Calculated properties

We ran PBEsol+SOC on a substitutional Sb impurity at the Ni site (Sb_Ni) (site 1 of 2) in CaNi4O8 (R-3m) (25% Sb) and found that its DOS near EF (about ±0.4 eV) is 0.227 states/eV per atom, its net spin magnetic moment per cell is 2.998 Bohr magnetons, its maximum atom-resolved spin moment is 0.697 Bohr magnetons and its maximum absolute m_orb over all atomic sites is 0.055 Bohr magnetons.

We ran HSE on the (101) face of SrB2C2 (I4/mcm) (8.9 Å film) and found that its calculated Eg is 1.09 eV.

When a substitutional Te impurity at the Se site (Te_Se) (site 7 of 7) in Hf3ZrSSe7 (P3m1) (1 in 21) is calculated with r2SCAN+rVV10+SOC (remark: doubtful: it includes the strain energy of another functional's geometry), the energy of substitution is 0.93 eV.

We ran r²SCAN on a neutral Cs vacancy defect (Vac_Cs) (6-fold site) in Cs3GeF7 (P4/mbm) (44-atom cell) and found that its mean radial displacement of the defect's first coordination shell (positive outward) is 0.225 Å and its largest host-atom relaxation distance is 0.467 Å.

We ran MS1 on NbSnS2Se2 (P-3m1) and found that its DOS near EF (about ±0.4 eV) is 0.293 states/eV per atom.

We ran GGA-PBEsol on the (10-11) surface of Li4CaSb2 (R-3m) (7.9 Å film) and found that its surface energy is 0.63 J/m2.

When a neutral La vacancy defect (Vac_La) in LaRhGa (P6_3/mmc) (24-atom cell) is calculated with r2SCAN-L (remark: doubtful: the average over energy may be far from the value at the Fermi level itself, and can even change the other way), the DOS near EF (about ±0.4 eV) is 0.704 states/eV per atom.

We ran GGA-PBEsol on Hf2Nb2C3 (C2/m) and found that its bulk elastic modulus is 221 GPa.

When Cd3Hg2Se3S2 (Cm) is calculated with Stillinger-Weber (force field), the isotropic aggregate VS is 2.100 km s⁻¹ and the Debye temperature ΘD from the average sound velocity is 233.4 K.

When the (110) face of Hf3Se4 (C2/m) (13.7 Å film) is calculated with HISS (remark: doubtful: it includes the strain energy of another functional's geometry), the surface energy is 0.78 J/m2.

We ran HSE on a neutral Nb vacancy (12-fold site) in Nb6FeAs2 (P31m) (27-atom cell) and found that its DOS near EF (about ±0.4 eV) is 0.453 states/eV per atom.

When RhGa (P2_13) is calculated with PBEsol+DMFT, the largest long-lived d-shell local moment in the paramagnetic state is 0.054 Bohr magnetons, the largest instantaneous d-shell moment m_inst is 1.179 Bohr magnetons and the effective mass enhancement is 1.105.

We ran rVV10 on a neutral Se-on-Te antisite defect (Se_Te) (site 2 of 4) in Hf4SSe3Te4 (Pm) (24-atom cell) and found that its DOS near EF (about ±0.4 eV) is 0.168 states/eV per atom.

We ran GGA-PBEsol on Zr substituting for Ti in TiPd2Zn (I4/mmm) (1 in 8) and found that its energy of substitution is -0.10 eV.

When Ge substituting for Si (site 1 of 2) in Hf2NiSi3 (Fmmm) (1 in 18) is calculated with N12 (remark: doubtful: it includes the strain energy of another functional's geometry), the energy of substitution is 0.80 eV.

We ran DFT-LDA on a neutral N interstitial in Zr5N5O2 (C2/m) (36-atom cell, from the pure elements) (remark: doubtful: it includes the strain energy of another functional's geometry) and found that its E_f is 1.39 eV.

We ran GGA-PBEsol on a substitutional Ag impurity at the vanadium site (Ag_V) in C15 TaV2 (1 in 16) and found that its DOS near EF (about ±0.4 eV) is 0.861 states/eV per atom.

We ran r²SCAN on the (10-10) face of FrSnAs (P6_3mc) (11.0 Å film) and found that its surface energy is 0.43 J/m2.

We ran SG4 on a substitutional Si impurity at the Sn site (Si_Sn) in Ti2Sn (P6_3/mmc) (1 in 12) and found that its DOS near EF (about ±0.4 eV) is 0.940 states/eV per atom.

When the (010) face of K2Li2HfSe4 (C2/m) (4.0 Å film) is calculated with HSE, the calculated minimum direct band gap is 3.467 eV.

We ran B3PW91 on ThRhSb (F-43m) and found that its calculated width of the largest electronic gap close to EF is 1.610 eV and its calculated electronic gap between occupied and empty levels is 1.610 eV.

We ran r²SCAN on the (001) surface of MgIn8 (I4/mmm) (9.8 Å film) (remark: doubtful) and found that its DOS near EF (about ±0.2 eV) is 0.364 states/eV per atom.

We ran GGA-PBEsol on the neutral La self-interstitial (La_i) in La2Pt3Zn2 (P2_1/m) (28-atom cell) and found that its largest host-atom relaxation distance is 0.680 Å.

We ran mTASK on Ga substituting for Pt (next to 6 Se) in Pt4S4Se3Te (P3m1) (1 in 12) and found that its DOS near EF (about ±0.4 eV) is 0.148 states/eV per atom.